Computed values

Within SCAN, HfPt2Ga in P63/mmc is found to have a near-Fermi-level density of states (DOS, window half-width ≈ 0.2 eV) of 0.367 states/eV per atom.
Within PBEsol+SOC, SrZrCo2 in P4/mmm, #123 is found to have a near-Fermi-level density of states (DOS, window half-width ≈ 0.2 eV) of 1.069 states/eV per atom, a largest local spin magnetic moment μ_spin of 0.696 μB and a magnitude of the largest atomic orbital magnetic moment of 0.052 μB.
CoPdSi4 in R-3m, #166 was studied in DFT-LDA, where its near-Fermi-level density of states (DOS, window half-width ≈ 0.2 eV) equals 0.174 states/eV per atom.
Within DFT (PBEsol), Ta4N3 in I4/mmm, #139 is found to have a near-Fermi-level density of states (DOS, window half-width ≈ 0.2 eV) of 0.326 states/eV per atom.
Fe2Ga in I4/mcm, #140 was studied in r2SCAN meta-GGA, where its near-Fermi-level density of states (DOS, window half-width ≈ 0.2 eV) equals 0.376 states/eV per atom, its spin polarization near the Fermi level equals -43.99 % and its largest local spin magnetic moment μ_spin equals 2.788 μB.
SrSiP in P4/nmm, #129 was studied in r2SCAN meta-GGA, where its near-Fermi-level density of states (DOS, window half-width ≈ 0.2 eV) equals 0.290 states/eV per atom.
Within r2SCAN meta-GGA, SrHg2Ge2 in I4/mmm, #139 is found to have a near-Fermi-level density of states (DOS, window half-width ≈ 0.2 eV) of 0.358 states/eV per atom.
HfIr in P4/mmm, #123 was studied in vdW-DF3-opt1, where its near-Fermi-level density of states (DOS, window half-width ≈ 0.2 eV) equals 0.788 states/eV per atom and its average Fermi velocity equals 5.018 10⁵ m/s.
Within AM05, TiRuAgPt in Pmmm is found to have a near-Fermi-level density of states (DOS, window half-width ≈ 0.2 eV) of 0.875 states/eV per atom and an average Fermi velocity of 2.837 10⁵ m/s.
NbMo2 in Cmcm was studied in DFT (PBEsol), where its near-Fermi-level density of states (DOS, window half-width ≈ 0.2 eV) equals 0.514 states/eV per atom, its shear modulus (VRH average) equals 104.5 GPa, its Hill-averaged Young's modulus equals 274.7 GPa, its Poisson's ratio ν_H in the Hill approximation equals 0.315, its longitudinal wave speed c_L in a polycrystal equals 6.260 km/s and its S-wave velocity of the polycrystalline material equals 3.255 km/s.
Within r2SCAN meta-GGA, SrAg2Ga in R-3m, #166 is found to have a near-Fermi-level density of states (DOS, window half-width ≈ 0.2 eV) of 0.469 states/eV per atom and an average Fermi velocity of 7.044 10⁵ m/s.
Within r2SCAN meta-GGA, CuPtAgAl in F-43m, #216 is found to have a near-Fermi-level density of states (DOS, window half-width ≈ 0.2 eV) of 0.294 states/eV per atom and an average Fermi velocity of 11.43 10⁵ m/s.
CaCuGeH in P4/nmm was studied in DFT (PBEsol), where its near-Fermi-level density of states (DOS, window half-width ≈ 0.2 eV) equals 0.333 states/eV per atom, its shear modulus (VRH average) equals 31.77 GPa, its Hill-averaged Young's modulus equals 80.37 GPa, its elastic stiffness c11 equals 122.4 GPa, its elastic stiffness c12 equals 24.50 GPa and its elastic stiffness c13 equals 38.00 GPa.
TiTaWGa in F-43m, #216 (cell parameters taken from TiTaWAl) was studied in r2SCAN meta-GGA (remark: doubtful: the average over energy may be far from the value at the Fermi level itself, and can even change the other way), where its near-Fermi-level density of states (DOS, window half-width ≈ 0.2 eV) equals 0.368 states/eV per atom.
Ti2NbRhAl4 in Pmmm was studied in TM, where its near-Fermi-level density of states (DOS, window half-width ≈ 0.2 eV) equals 0.687 states/eV per atom.
Within PBEsol+SOC, VNbRh6 in P4/mmm, #123 is found to have a near-Fermi-level density of states (DOS, window half-width ≈ 0.2 eV) of 0.557 states/eV per atom.
Within DFT (PBEsol), HfTiAg in P4/nmm, #129 is found to have a near-Fermi-level density of states (DOS, window half-width ≈ 0.2 eV) of 0.487 states/eV per atom, a shear modulus (VRH average) of 52.11 GPa, a Hill-averaged Young's modulus of 137.2 GPa, an elastic stiffness c11 of 196.7 GPa, an elastic stiffness c12 of 67.63 GPa and an elastic stiffness c13 of 108.8 GPa.
Ti2GaB6 in R-3m, #166 was studied in r2SCAN meta-GGA, where its near-Fermi-level density of states (DOS, window half-width ≈ 0.2 eV) equals 0.189 states/eV per atom.
Within r2SCAN+SOC, NbAgCo3Ni in R3m, #160 (biaxial ε_∥ = +1.5%, (0001) plane) is found to have a near-Fermi-level density of states (DOS, window half-width ≈ 0.2 eV) of 0.858 states/eV per atom, a largest local spin magnetic moment μ_spin of 1.637 μB and a magnitude of the largest atomic orbital magnetic moment of 0.069 μB.
iridium monoboride (IrB) in P63/mmc, #194 was studied in DFT (PBEsol), where its near-Fermi-level density of states (DOS, window half-width ≈ 0.2 eV) equals 0.144 states/eV per atom.
NbWV2Ge2 in P4mm, #99 was studied in OFR2, where its near-Fermi-level density of states (DOS, window half-width ≈ 0.2 eV) equals 0.704 states/eV per atom.
Within WC, WPd3 in I4/mmm, #139 (+1% [110] uniaxial strain) is found to have a near-Fermi-level density of states (DOS, window half-width ≈ 0.2 eV) of 0.680 states/eV per atom and an average Fermi velocity of 3.791 10⁵ m/s.
Within HISS, ordered Nb0.5Ta0.5Mo2 in Cmmm, #65 ([100], [001] shear strain component = +1.5%) is found to have a near-Fermi-level density of states (DOS, window half-width ≈ 0.2 eV) of 0.329 states/eV per atom, an elastic strain energy of 1.836 meV atom⁻¹ and a shear stress of 2.460 GPa.
Within HISS, AlYSn2 in I4/mmm, #139 is found to have a near-Fermi-level density of states (DOS, window half-width ≈ 0.2 eV) of 0.334 states/eV per atom and an average Fermi velocity of 9.087 10⁵ m/s.
Within rVV10, GeTe in P3m1 is found to have a near-Fermi-level density of states (DOS, window half-width ≈ 0.2 eV) of 0.113 states/eV per atom.
AgPdO2 in Pmmm, #47 (cell parameters taken from AgCuO2) was studied in DFT (PBEsol), where its near-Fermi-level density of states (DOS, window half-width ≈ 0.2 eV) equals 0.386 states/eV per atom and its average Fermi velocity equals 3.424 10⁵ m/s.
ordered PtSe1.5Te0.5 in P3m1, #156 (at a pressure of 1 GPa) was studied in r2SCAN+rVV10, where its near-Fermi-level density of states (DOS, window half-width ≈ 0.2 eV) equals 0.271 states/eV per atom.
YHfCu4Al2 in P-6m2 was studied in DFT (PBEsol), where its near-Fermi-level density of states (DOS, window half-width ≈ 0.2 eV) equals 0.369 states/eV per atom, its shear modulus (VRH average) equals 61.24 GPa, its Hill-averaged Young's modulus equals 156.6 GPa, its elastic stiffness c11 equals 215.8 GPa, its elastic stiffness c12 equals 81.42 GPa and its elastic stiffness c13 equals 72.31 GPa.
LaPtNiAl in R3m was studied in r2SCAN+rVV10, where its near-Fermi-level density of states (DOS, window half-width ≈ 0.2 eV) equals 0.577 states/eV per atom and its average Fermi velocity equals 4.786 10⁵ m/s.
Within rev-vdW-DF2, LaYGa2Zn2 in P-3m1, #164 is found to have a near-Fermi-level density of states (DOS, window half-width ≈ 0.2 eV) of 0.544 states/eV per atom.
Within rev-vdW-DF2, NiCu3Ga2 in P-3m1, #164 is found to have a near-Fermi-level density of states (DOS, window half-width ≈ 0.2 eV) of 0.517 states/eV per atom.
ZrSi2-type hafnium disilicide (at a pressure of 8 GPa) was studied in r2SCAN meta-GGA, where its near-Fermi-level density of states (DOS, window half-width ≈ 0.2 eV) equals 0.187 states/eV per atom.